Task: estimate the r2SCAN+rVV10 result for NiMn2VO6 in P1.
Answer: largest atom-resolved magnetic moment 3.73 μB, J<sub>s</sub> 0.60 T and min(E<sub>non</sub>-FM) − E<sub>FM</sub> -51 meV per magnetic atom